Simulation summary

Compound & Space group & System & Method & Remark & Result \\
\hline
NiMo₂O₇ & P1̄ & (010) slab & HSE06, as a correction to r2SCAN+U+rVV10 & - & ionisation energy calculated with HSE06 9.73 eV; depth of the HSE06 conduction band edge below the vacuum level at the most stable surface 6.40 eV \\
GaAl₃Ge₄As₄O₂₄ & P3̄ & (0001) slab & HSE06, as a correction to r2SCAN+rVV10 & about 1.2 eV less on a face of like energy & ionisation energy calculated with HSE06 10.41 eV; depth of the HSE06 conduction band edge below the vacuum level at the most stable surface 5.85 eV \\
AgCd₄Al(BF₄)₄F₁₂ & P1̄ & (001) slab & HSE06, as a correction to r2SCAN+rVV10 & - & ionisation energy calculated with HSE06 12.22 eV; depth of the HSE06 conduction band edge below the vacuum level at the most stable surface 10.33 eV \\
Cs₃K(TeO₃)₂ & P3̄ & (011̄1) slab, against: Si & HSE06, as a correction to r2SCAN+rVV10 & about 0.6 eV more on a face of like energy & ionisation energy calculated with HSE06 4.88 eV; EA (HSE06) 0.15 eV \\